formula  space group  case  functional  remark  electron affinity [eV]
HfZrSeSO4  -  2D form  HSEsol  doubtful  3.93
α-cristobalite GeO2  P41212  (100) surface, 7.4 Å film  DFT (PBE)  -  5.12
Si4CGe3  Cm  (010) facet, film thickness 7.3 Å  r²SCAN+D3(BJ)-ATM  -  4.90
InSb  -  thin (10-10)-oriented layer, ca. 12 Å thick, outermost antimony exchanged for phosphorus  rVV10  -  4.67